Calculated properties

According to HSE06+D3(BJ), C2H2N2S2 [Pbca] (at 1.5 GPa) has a computed smallest valence-to-conduction band gap at the same k-point of 3.761 eV.